First-principles data

compound & symmetry & case & theory & calculated max. energy gap near E$_F$ [eV] & calculated E$_{LUMO}$ − E$_{HOMO}$ [eV] \\
\hline
orthorhombic AgAlSSe & I2$_1$2$_1$2$_1$ & gallium substituting for aluminum (Ga$_\text{Al}$), substituted fraction x = 1/8 & vdW-DF-cx & 1.598 & 1.598 \\
tetragonal Rb$_3$PtH$_5$ & P4/mbm & - & AK13 & 4.966 & 4.966 \\
FrTl2Cl3 & I4/mmm & - & DFT (PBEsol) & 2.989 & 2.989 \\
plumboselite (Pb3SeO5) & Cmc21 & Te substituting for Se, 1 in 4 & rVV10 & 2.405 & 2.405 \\
hexagonal MoSeTe & P6$_3$mc & neutral missing selenium atom (V$_\text{Se}$), 24 atoms/cell & HSE06 hybrid DFT & 0.339 & 0.339 \\
monoclinic YSc$_3$Al$_2$N$_6$ & C2/m & neutral missing scandium atom (V$_\text{Sc}$) (site 1 of 2), 36 atoms/cell & HSE06 hybrid DFT & 1.877 & 0.000 \\
rhombohedral LiF$_2$H & R-3m & neutral missing lithium atom (V$_\text{Li}$), 32 atoms/cell & mBEEF & 9.323 & 0.000 \\
hexagonal LaCuO$_2$ & P6$_3$/mmc & lutetium substituting for lanthanum (Lu$_\text{La}$), substituted fraction x = 1/8 & HSE06 hybrid DFT & 3.940 & 3.940 \\